r2SCAN on r2SCAN+rVV10 geometries run on unsupported (001) nanosheet comprising 6 cationic layers of orthorhombic Pca21-HfO2, polar axis along c, uptake of 1 NH3 per face per 26 Å² cell, face polarity as cut (remark: not checked against measurements; the film left that phase as it relaxed, and what it became depends on the search; rough, as the bare film leaves this phase) finished: adsorption energy per NH3 relative to the bare film (negative if favorable) = -0.947 eV